Computed values

Crystal, Space group, Case, Method, Mean atomic volume [A^3/atom]
Li4TeSeO8, Amm2, under biaxial strain of +3% in the (001) plane, DFT (PBEsol), 11.8